Q: What does HSE06 (relaxed in HSE06) give for an O vacancy in amorphous In-Ga-Zn oxide (In:Ga:Zn = 5:1:6) (25 sampled sites that can trap electrons, Fermi level at the conduction band minimum) (remark: a learned potential made the glass; not checked against measurements)?
A: The fraction of sites where charge state +2 has the lowest formation energy is 68 % and the fraction of sites where charge state 0 has the lowest formation energy is 32 %.